Computed values

Calculations on RbCoUS3 (Cmcm) with DFT (r2SCAN) yield a U 5f-band center vs. E_F (occupied states) of -1.01 eV, a S 3p electron count per atom (filled states) of 4.7 and a S 3p-band center vs. E_F (occupied states) of -3.84 eV.
Calculations on CsPuAu2Sb2 (P-3m1) with r²SCAN+rVV10 yield an Au 5d-band center vs. E_F (occupied states) of -4.91 eV, a Sb 5s electron count per atom (filled states) of 1.6, a Sb 5s-band center vs. E_F (occupied states) of -9.37 eV, a Sb 5p electron count per atom (filled states) of 3.8 and a Sb 5p-band center vs. E_F (occupied states) of -2.57 eV.
With DFT (r2SCAN), we obtain for KFeUS3 (Cmcm) a U 5f-band center vs. E_F (occupied states) of -1.06 eV, a S 3p electron count per atom (filled states) of 4.7 and a S 3p-band center vs. E_F (occupied states) of -3.86 eV.
Calculations on PuAuAs2 (P4/nmm) with DFT (r2SCAN) yield an As 4s-band center vs. E_F (occupied states) of -10.79 eV, an As 4p electron count per atom (filled states) of 3.4 and an As 4p-band center vs. E_F (occupied states) of -2.93 eV.